DFT results

When SrLa2S2F4 [I4/mmm] is calculated with GW (G₀W₀@r2SCAN), the calculated band gap is 3.63 eV. When C₁₀H₁₀N₄OS [P1̄] is calculated with HSE, the calculated least direct gap is 3.32 eV and the calculated band gap with spin-orbit coupling is 3.11 eV. We ran r²SCAN on 6H-CaAlSi and found that its electrons per atom (filled shells, Al 3p) is 2.5, its band centre from the Fermi level (filled shells, Al 3p) is -3.51 eV, its electrons per atom (filled shells, Si 3p) is 3.5 and its band centre from the Fermi level (filled shells, Si 3p) is -3.12 eV. When TlTaOCl₄ [C2] is calculated with r2SCAN+rVV10 shifted to the HSE06 gap, the refractive index at long wavelengths is 2.11, the electronic permittivity is 4.46, the refractive index at 589 nm is 2.20, the birefringence at long wavelengths is 0.107, the birefringence at 589 nm is 0.143 and the Abbe number is 15.